SiO2 on Si(001) (model 4), Si dangling bond (backed by three Si, a centre of the Pb family) near the interface, 1.3 Å into the Si from interface 1, Fermi level at the VBM of Si, against H2 molecules | DFT (r2SCAN) (remark: one site in one model; not checked against measurements) | formation energy from the H-passivated site (charge 0) 1.11 eV | formation energy from the H-passivated site (charge -1) 1.83 eV